Simulation summary

Formula & Space group & Case & Theory & Result \\
\hline
CuFeC$_{2}$O$_{6}$ & R$\bar{3}$, No. 148 & ε$_{biax}$ = -1.5% in the (0001) plane & PBE & strain perpendicular to the (0001) plane 1.600 % \\
1T-SnSSe & - & - & r2SCAN+D3(BJ)-ATM & C13 10.40 GPa; C33 25.27 GPa; C44 8.20 GPa; Voigt-Reuss-Hill Poisson ratio ν$_{VRH}$ 0.240 \\
HgMgS$_{2}$ & P6$_{3}$mc, No. 186 & - & PBEsol & hole conductivity effective mass (directional harmonic mean) 0.286 mₑ; modulus of rigidity (Hill average) 16.22 GPa; E$_{Hill}$ 44.55 GPa; C11 83.02 GPa; C12 52.09 GPa \\
RuCo & P3m1, No. 156 & ε$_{biax}$ = -1% in the (0001) plane & revPBE & N(E) within ~0.2 eV of E$_{F}$ 1.069 states/eV per atom; near-E$_{F}$ spin polarization -2.07 %; maximum local spin moment 1.422 μB \\
HgP$_{4}$ & P4$_{1}$2$_{1}$2, No. 92 & - & PET-OMat-S (machine-learned potential) & wavenumber of the lowest-lying optical phonon at the Brillouin zone centre (negative if imaginary) -42.37 1/cm \\
GeSi$_{2}$O$_{6}$ & C2, No. 5 & at the lattice parameters of ZrSi$_{2}$O$_{6}$ & PBEsol & mean nearest-neighbour (NN) spacing 1.657 Å; mean bond length between the Ge site and its 4 nearest neighbours 1.775 Å \\
MgNiO$_{2}$ & R$\bar{3}$m, No. 166 & under biaxial strain of +2.4% in the (0001) plane, other dimensions fixed & PBEsol & maximum local spin moment 1.514 μB; energy relative to the unstrained structure 13.34 meV/atom; direction-averaged in-plane stress σ$_{ip}$ (positive for tension) 9.729 GPa \\
parkerite-type Pd$_{3}$Bi$_{2}$Se$_{2}$ & - & ε$_{biax}$ = -1% in the (100) plane & PET-OMat-S (machine-learned potential) & energy relative to the unstrained structure 0.854 meV/atom; direction-averaged in-plane stress σ$_{ip}$ (positive for tension) -0.600 GPa \\